DFT results

Formula, Symmetry, System, Theory, Remark, Surface energy [J/m²]
Ca2NdNbO6, Pc, (10-1) surface, r²SCAN, -, 1.2
(111) Ba₂V₂O₅ surface, #123, -, r²SCAN, -, 0.8
(112) Fe₈Co₂Ga surface, #12, -, r²SCAN, -, 2.4
(210) Mg₃ZnO₄ surface, #221, -, r²SCAN, -, 1.7
Mg2HgZn2Se5, I-4m2, (001) surface, r²SCAN, -, 0.2
(101̄0) Nd₃Dy surface, #194, -, r²SCAN+rVV10, -, 1.0
(012) NbNiGe surface, #62, treated as non-magnetic, r²SCAN, -, 2.2
(103) CaPdCu surface, #74, -, r²SCAN, -, 1.1
(110) BeCdSi₂P₄ surface, #82, -, r²SCAN, -, 0.9
(101̄2) Cs₆K₃AlSb₄ surface, #194, -, r²SCAN+rVV10, -, 0.3
(102) HgPb₃ surface, #123, -, r²SCAN, -, 0.3
(101) La₃Pd₅Si surface, #74, -, r²SCAN, -, 1.0
(001) Ti₃B₄ surface, #71, -, r²SCAN, -, 2.3
Bi4MgTe7, P-3m1, (10-13) surface, r²SCAN+rVV10, -, 0.5
(310) Hf₃Si₂ surface, #127, -, r²SCAN, -, 2.3
(001) Sr₂₃Hf₄OsO₃₂ surface, #65, -, r²SCAN, -, 0.7
(100) Rb₂InGe₄As₇ surface, #8, -, r²SCAN+rVV10, -, 0.4
(010) La₃AgSn₃ surface, #63, -, r²SCAN, -, 0.7
(101) AgMg₂AlS₄ surface, #121, -, r²SCAN+rVV10, may be polar, 1.0
Mg3Au6Zn, P21/m, (010) surface, r²SCAN, -, 0.9
(112̄1) Gd₃Pd₂In₃ surface, #189, -, r²SCAN, -, 1.0
SrAg8Al4, I4/mmm, (310) surface, r²SCAN, -, 1.1
(112̄0) CdAl₅ surface, #191, -, r²SCAN+rVV10, perhaps lowered by a distortion, 0.6
(001) Zr₃GaC surface, #63, -, r²SCAN, -, 2.0